Computed values

| Compound | Space group | System | Theory | Result |
|---|---|---|---|---|
| Ti5C2N3 | C2/m | (100) surface, 4.4 Å film | GGA-PBE | density of states within about 0.2 eV of the Fermi level 0.765 states/eV per atom |
| wurtzite indium nitride | - | neutral vacancy on the nitrogen sublattice (V_N), 36-atom host supercell | GGA-PBEsol | mean outward shift of the defect site's first shell of neighbours -0.052 Å; largest shift of a host atom 0.064 Å |